a-InZnO (In:Zn = 1:5), Zn atom (bonded to 4 O; 3.48 Å from the defect) at an O vacancy holding one H (charge +1; as H on metal; the missing O was bonded to 2 In and 2 Zn; nearest metals Zn at 2.0 Å, Zn at 2.0 Å, In at 2.2 Å, In at 2.9 Å and Zn at 3.2 Å) / r²SCAN (remark: such values missed their lab check; a learned potential made the glass) / quadrupole coupling C_Q of ⁶⁷Zn -14.8 MHz / field-gradient asymmetry η 0.68
Sn–O bond cleavage in Sn(OH)-OSnOH (a cluster model of SnO) by HF in aqueous solution, 1 M etchant, 3 more waters treated explicitly, bond from the metal to the incoming group forms first / PBE0-D3(BJ)/SMD//B3LYP-D4 (remark: this method missed its lab check; no saddle was found, so a constrained structure stands in for it; includes the metal's uptake of water; the metal may hold too few waters; forms with a further bridge, which can be much lower, were left out) / Gibbs energy of the second transition state relative to the separated reactants (Sn-O breaks, 25 °C) -75.9 kJ/mol